Calculated properties

Calculations on the antiphase boundary on (110) in GaP (F-43m) (after sliding sideways from the ideal structure, with 10×10²⁰ free electrons per cm³) with PBEsol on r²SCAN geometries (remark: not checked against measurements) yield a planar fault energy of 467 mJ/m².
Calculations on the double-layer Shockley stacking fault (6,2) on the (0001) basal plane of silicon carbide (SiC) (P6₃mc, hexagonal) (4H polytype, Zhdanov notation read towards the Si face, free-electron concentration n = 2×10²⁰ cm⁻³) with LDA on r²SCAN geometries (remark: not checked against measurements) yield a planar fault energy of -52.0 mJ/m².
With DFT-r2SCAN, we obtain for the antiphase boundary on (110) in BN (F-43m) (after sliding sideways from the ideal structure, under 2% tensile biaxial strain in the plane) (remark: not checked against measurements) a planar fault energy of 5814 mJ/m².
Calculations on the CTB on (111) in AuCu₃ (Pm3̄m, cubic) (3% compressive strain normal to the plane, including the work done against the constant normal stress) with RPBE on r²SCAN geometries (remark: not checked against measurements) yield a planar fault energy of 35.5 mJ/m².